DFT results

* amorphous-phase Ga2O3, O atom (bonded to 3 Ga; 3.99 Å from the defect) at interstitial H (charge +1; as a hydroxyl; nearest metals Ga at 2.4 Å, Ga at 2.5 Å, Ga at 2.7 Å, Ga at 3.0 Å and Ga at 3.5 Å): r2SCAN meta-GGA (remark: not checked against measurements; a learned potential made the glass; includes a lasting rearrangement of the glass; without the cell's charged background, about 0.2 eV higher per unit of positive charge; with the core hole its sign may differ) initial-state O 1s binding-energy shift (relative to its element's mean in the defect-free film) 0.03 eV, initial-state O 1s binding-energy shift (relative to the same atom without the defect) 0.10 eV
* amorphous In-Ga oxide (In:Ga = 1:1), O atom (bonded to 2 In and 1 Ga; 3.83 Å from the defect) at interstitial H (charge -1; as a hydroxyl; nearest metals Ga at 2.3 Å, Ga at 2.6 Å, In at 2.6 Å, Ga at 2.7 Å and In at 2.7 Å): r2SCAN meta-GGA (remark: not checked against measurements; a learned potential made the glass; metals trap two of the electrons, and in HSE06 such forms are almost never as stable as charge +1; includes a lasting rearrangement of the glass; without the cell's charged background, about 0.2 eV higher per unit of positive charge; with the core hole its sign may differ) initial-state O 1s binding-energy shift (relative to its element's mean in the defect-free film) 0.10 eV, initial-state O 1s binding-energy shift (relative to the same atom without the defect) 0.15 eV
* amorphous phase of In-Ga-Zn-O with 3:2:1 cation stoichiometry, O atom (bonded to 3 In and 1 Zn; 3.00 Å from the defect) at interstitial H (charge -1; as H on metal; nearest metals Ga at 1.6 Å, Zn at 1.8 Å, Ga at 2.9 Å, Ga at 3.2 Å and In at 3.4 Å): r2SCAN meta-GGA (remark: not checked against measurements; a learned potential made the glass; usually not the lowest form at this charge; without the cell's charged background, about 0.2 eV higher per unit of positive charge; with the core hole its sign may differ) initial-state O 1s binding-energy shift (relative to its element's mean in the defect-free film) -0.41 eV, initial-state O 1s binding-energy shift (relative to the same atom without the defect) -0.16 eV
* amorphous phase of In-Ga-Zn-O with 2:3:1 cation stoichiometry, O atom (bonded to 2 In, 1 Ga and 1 Zn; 3.82 Å from the defect) at interstitial H (charge +1; as a hydroxyl; nearest metals Ga at 2.4 Å, Ga at 2.6 Å, In at 2.7 Å, Ga at 2.8 Å and Ga at 3.0 Å): r2SCAN meta-GGA (remark: not checked against measurements; a learned potential made the glass; without the cell's charged background, about 0.2 eV higher per unit of positive charge; with the core hole its sign may differ) initial-state O 1s binding-energy shift (relative to its element's mean in the defect-free film) 0.00 eV, initial-state O 1s binding-energy shift (relative to the same atom without the defect) 0.10 eV
* amorphous phase of In-Ga-Zn-O with 5:1:6 cation stoichiometry, O atom (bonded to 1 In and 3 Zn; 3.69 Å from the defect) at an O vacancy (charge +2; the missing O was bonded to 2 In and 1 Ga; nearest metals Ga at 1.8 Å, In at 2.4 Å, In at 2.6 Å, Zn at 3.2 Å and In at 3.5 Å): r2SCAN meta-GGA (remark: not checked against measurements; a learned potential made the glass; without the cell's charged background, about 0.2 eV higher per unit of positive charge; with the core hole its sign may differ) initial-state O 1s binding-energy shift (relative to its element's mean in the defect-free film) 0.27 eV, initial-state O 1s binding-energy shift (relative to the same atom without the defect) -0.02 eV
* indium zinc oxide (amorphous, 1 In per 3 Zn), O atom (neighbours Zn at 2.05 Å (which has 4 O), In at 2.07 Å (5 O), In at 2.15 Å (5 O), In at 2.39 Å (5 O); 3.62 Å from the defect) at an O vacancy holding one H (charge -1; as H on metal; the missing O was bonded to 2 In and 2 Zn; nearest metals Zn at 1.9 Å, In at 1.9 Å, Zn at 2.1 Å, In at 2.4 Å and Zn at 2.7 Å): r2SCAN meta-GGA (remark: not checked against measurements; a learned potential made the glass; it may ionize in a larger cell; metals trap two of the electrons, and in HSE06 such forms are almost never as stable as charge +1; without the cell's charged background, about 0.2 eV higher per unit of positive charge; with the core hole its sign may differ) initial-state O 1s binding-energy shift (relative to its element's mean in the defect-free film) 0.25 eV, initial-state O 1s binding-energy shift (relative to the same atom without the defect) -0.45 eV
* gallium zinc oxide (amorphous, 1 Ga per 5 Zn), O atom (bonded to 1 Ga and 3 Zn; 3.11 Å from the defect) at an O vacancy holding one H (charge -1; as H on metal; the missing O was bonded to 1 Ga and 2 Zn; nearest metals Ga at 1.5 Å, Zn at 1.5 Å, Zn at 1.9 Å, Zn at 3.1 Å and Zn at 3.2 Å): r2SCAN meta-GGA (remark: not checked against measurements; a learned potential made the glass; it may ionize in a larger cell; metals trap two of the electrons, and in HSE06 such forms are almost never as stable as charge +1; without the cell's charged background, about 0.2 eV higher per unit of positive charge; with the core hole its sign may differ) initial-state O 1s binding-energy shift (relative to its element's mean in the defect-free film) 0.11 eV, initial-state O 1s binding-energy shift (relative to the same atom without the defect) -0.15 eV
* gallium zinc oxide (amorphous, 2 Ga per 1 Zn), O atom (bonded to 3 Ga; 2.57 Å from the defect) at an O vacancy with one H 3.6 Å away (charge -1; as H on metal; the missing O was bonded to 2 Ga and 1 Zn; the metals nearest to the vacant site are Ga at 1.5 Å, Ga at 1.6 Å, Zn at 2.1 Å, Ga at 3.2 Å and Ga at 3.2 Å): r2SCAN meta-GGA (remark: not checked against measurements; a learned potential made the glass; metals trap two of the electrons; includes a lasting rearrangement of the glass; without the cell's charged background, about 0.2 eV higher per unit of positive charge; with the core hole its sign may differ) initial-state O 1s binding-energy shift (relative to its element's mean in the defect-free film) 0.39 eV, initial-state O 1s binding-energy shift (relative to the same atom without the defect) -0.10 eV
* gallium zinc oxide (amorphous, 5 Ga per 1 Zn), O atom (bonded to 2 Ga and 2 Zn; 2.59 Å from the defect) at an O vacancy holding two H (charge +2; as one H on metal and a hydroxyl; the missing O was bonded to 2 Ga and 1 Zn; nearest metals Ga at 1.8 Å, Ga at 2.1 Å, Zn at 2.5 Å, Ga at 2.9 Å and Ga at 3.1 Å): r2SCAN meta-GGA (remark: not checked against measurements; a learned potential made the glass; without the cell's charged background, about 0.2 eV higher per unit of positive charge; with the core hole its sign may differ) initial-state O 1s binding-energy shift (relative to its element's mean in the defect-free film) -0.17 eV, initial-state O 1s binding-energy shift (relative to the same atom without the defect) 0.43 eV
* gallium zinc oxide (amorphous, 1 Ga per 1 Zn), O atom (bonded to 4 Zn; 3.43 Å from the defect) at an O vacancy with one H 2.8 Å away (charge -1; as H on metal; the missing O was bonded to 2 Ga and 1 Zn; the metals nearest to the vacant site are Ga at 1.5 Å, Zn at 1.9 Å, Ga at 2.1 Å, Zn at 3.3 Å and Ga at 3.4 Å): r2SCAN meta-GGA (remark: not checked against measurements; a learned potential made the glass; metals trap two of the electrons; without the cell's charged background, about 0.2 eV higher per unit of positive charge; with the core hole its sign may differ) initial-state O 1s binding-energy shift (relative to its element's mean in the defect-free film) -0.06 eV, initial-state O 1s binding-energy shift (relative to the same atom without the defect) -0.02 eV
* indium zinc oxide (amorphous, 2 In per 1 Zn), O atom (bonded to 3 In and 1 Zn; 3.58 Å from the defect) at interstitial H (charge -1; as a hydroxyl; nearest metals In at 2.4 Å, In at 2.7 Å, In at 2.7 Å, In at 2.8 Å and Zn at 2.8 Å): r2SCAN meta-GGA (remark: not checked against measurements; a learned potential made the glass; the structure isn't a minimum in HSE06; it may ionize in a larger cell; metals trap two of the electrons, and in HSE06 such forms are almost never as stable as charge +1; without the cell's charged background, about 0.2 eV higher per unit of positive charge; with the core hole its sign may differ) initial-state O 1s binding-energy shift (relative to its element's mean in the defect-free film) -0.06 eV, initial-state O 1s binding-energy shift (relative to the same atom without the defect) 0.03 eV
* amorphous phase of In-Ga-Zn-O with 1:4:1 cation stoichiometry, O atom (bonded to 2 Ga and 1 Zn; 3.04 Å from the defect) at an O vacancy (charge 0; the missing O was bonded to 1 In, 2 Ga and 1 Zn; nearest metals Ga at 1.5 Å, Zn at 1.8 Å, In at 2.3 Å, Ga at 2.8 Å and Zn at 3.1 Å): r2SCAN meta-GGA (remark: not checked against measurements; a learned potential made the glass; with the core hole its sign may differ) initial-state O 1s binding-energy shift (relative to its element's mean in the defect-free film) -0.32 eV, initial-state O 1s binding-energy shift (relative to the same atom without the defect) 0.08 eV